First-principles data

Calculations on ScBiFe₂O₆ in R3, #146 (spin-polarized, FM) with WC yield a net moment of 0.6 μB/atom.

Calculations on SiGe in P6₃/mmc, #194 with GFN1-xTB (tight binding) yield a volume of 19 Å³/atom.

Calculations on LaNdBi₂ in R3̄m, #166 ((0001) plane strained biaxially by -3%) with PBE yield a strain normal to the (0001) plane of 2.659 %.

With AM05, we obtain for Th₅Sn₃ in P6₃/mcm, #193 (remark: doubtful: the average over energy may be far from the value at the Fermi level itself, and can even change the other way) a density of states within about 0.4 eV of the Fermi level of 0.921 states/eV per atom.

Calculations on Mg₄VN₄ in P4̄3m, #215 with PBEsol yield a density of states within about 0.2 eV of the Fermi level of 0.324 states/eV per atom, a spin polarisation near the Fermi level of 99.39 %, a shear modulus (Hill average) of 78.45 GPa, a Young's modulus (Hill average) of 196.7 GPa, an elastic constant C11 of 248.2 GPa and an elastic constant C12 of 75.65 GPa.

Calculations on CdNb₂Se₆ in P4₂/mnm, #136 with PBE yield a density of states within about 0.4 eV of the Fermi level of 0.380 states/eV per atom.

With GFN1-xTB (tight binding), we obtain for δ′-Ti2N in I41/amd (+0.75% biaxial strain in the (001) plane) an energy relative to the unstrained cell of 0.961 meV/atom and a mean in-plane stress, positive in tension of 1.504 GPa.

Calculations on HfSn3Se8 in P-4m2 (at 8 GPa) with PBE+D3(BJ) yield a volume of 23 Å³/atom.

With PBE, we obtain for cubic SrF₂ a density of 4.158 g/cm³, a mean distance to the nearest neighbour of 2.535 Å, a lattice constant a of 5.854 Å and a mean distance from the Sr site to its 8 nearest neighbours of 2.535 Å. Experiment gives SrF2 (Fm-3m) a density of 4.28 g/cm³ (CaF2 type, powder, 301 K, X-ray diffraction) and a = 5.8 Å (fluorite type).

Calculations on ScPbPBr₂ in P6̄m2, #187 with TASK yield a calculated band gap of 1.7 eV.

Calculations on Zr6FeTe2 in P-62m (+3% biaxial strain in the (0001) plane, other dimensions held) with PBE yield a density of states within about 0.2 eV of the Fermi level of 0.763 states/eV per atom, an energy relative to the unstrained cell of 29.88 meV/atom and a mean in-plane stress, positive in tension of 7.101 GPa.

Calculations on a sheet of WSSe (-2% biaxial strain in its plane) with PBE yield an energy relative to the unstrained cell of 13.18 meV/atom and a mean in-plane stress, positive in tension of -3.462 N/m.